Calculated properties

Crystal & System & Method & Remark & Molecular adsorption energy, E(surface + molecule) − E(surface) − E(molecule) [eV] \\
\hline
methylated a-SiO$_2$ (SiOCH model) with 2.8 Si-CH$_3$ and 1.4 OH per nm² & tris(acetylacetonato)ruthenium adsorbed on a full inhibitor layer of (dimethylamino)trimethylsilane (bound by SiMe3(NMe2) + H* → SiC3H9* + C2H7N; 0.7 per nm²), supercell area of 1.45 nm² & rev-vdW-DF2//r2SCAN+rVV10 & not checked against measurements; crowded by its periodic images; one patch of a glass that a learned potential made; the slab may have a lower form & -1.03 \\